{"compound": "NiTe", "space_group": "R3m", "system": "spin-orbit: if heavy", "method": "the bands' velocities (r2SCAN, with PBEsol's spin-orbit correction)", "plasma energy ħω_p (r2SCAN) [eV]": 3.62}
{"compound": "RhPS", "space_group": "Pca2_1, no. 29", "method": "HSE06", "calculated band gap [eV]": 2.23}